Simulation summary

DD-PBE0 on HSE06 geometries gives Mn on the Ga site in GaN (charge +2, spin 1, about C3v symmetry, nucleus: Ga with 4 N at 1.94 to 1.95 Å, 5.51 Å from the atom with the most spin, mean of 3 alike) a ⁶⁹Ga quadrupole coupling constant of -2.67 MHz and a local spin population from Voronoi analysis of 0.000 electrons.